MS2 predicts that gray tin (tin) (remark: doubtful) has an electronic density of states near the Fermi level (within about 0.2 eV) of 0.037 states/eV per atom.

GGA-PBE gives ZrMoSTe3 (space group P3m1) (remark: doubtful) an electronic density of states near the Fermi level (within about 0.2 eV) of 0.325 states/eV per atom.

GGA-PBEsol predicts that Sr2Zr2P3Cl3 (space group Amm2) (at 1 GPa) (remark: doubtful) has an electronic density of states near the Fermi level (within about 0.2 eV) of 0.107 states/eV per atom.

rev-vdW-DF2 gives ZrSnSe<sub>4</sub> (zirconium tin selenide) (space group Cmmm) (under an applied pressure of 4.5 GPa) an electronic density of states near the Fermi level (within about 0.2 eV) of 0.223 states/eV per atom.